First-principles data

When SiO2(101)-supported In_2 (α-cristobalite phase, 2.4 –OSiMe3 and 2.4 –OH per nm² of surface) (putative global minimum, unreacted with the surface) is calculated with PBEsol (remark: the same calculation in r2SCAN+rVV10 missed its lab check; an atom lies within the surface), the binding energy per atom against free atoms (positive if bound) is 0.88 eV.